Calculations on a surface N atom (bonded to 4 Ta, and to Hf of the adsorbate; 0.2 Å above the adsorbate-free surface's top heavy atom) beside intact adsorbed Hf(NMe2)4 on adsorbate-free cubic-phase TaN(100) with structural distortion (areal coverage of 0.65 per square nanometer) with r2SCAN+rVV10 (remark: the thin slab distorts; the surface is metastable, as it has a lower form) yield a shortest bond length N-Ta of 2.11 Å, a longest bond length N-Ta of 2.44 Å and a bond length N-Hf (to the adsorbate) of 2.06 Å.